* Mo(NH₃)Cl₃(ad) → Mo(NH₂)Cl₃(ad) + H(ad) on β-Mo₂N(001) (Mo/N-terminated): RPBE//rev-vdW-DF2 (remark: this method puts whole depositions too far uphill) reaction energy with each species adsorbed separately -0.53 eV
* the reaction MoH2(Cp)* → MoH2* + (Cp)* on Si-terminated tetragonal MoSi2(112): rev-vdW-DF2 (remark: this method puts whole depositions too far uphill; the surface itself rearranges) reaction energy with each species adsorbed separately 0.70 eV
* 2×1-reconstructed Si(100) with both atoms of each dimer terminated by one H apiece, reaction Si-H* + SiH3(NSi2H6) → Si-NSi2H6* + SiH4, supercell area of 1.18 nm²: rev-vdW-DF2//r²SCAN+rVV10 (remark: not checked against measurements) ΔE, separated reactants → adsorbed products -0.34 eV, energy of the separated products relative to the separated reactants -0.18 eV, desorption energy of the gaseous by-product 0.15 eV
* reaction of adsorbed cyclo[CCHCHCH(O)CHCH] with adsorbed O to adsorbed cyclo[CCCHCH(O)CHCH] and OH on Mo(110): RPBE//rev-vdW-DF2 (remark: not checked against measurements) reaction energy with each species adsorbed separately 0.53 eV